DFT results

SrPtZnAl [R3m] by r²SCAN → shortest Pt–Al distance 2.53 Å, shortest Zn–Al distance 2.62 Å, shortest Sr–Pt distance 3.14 Å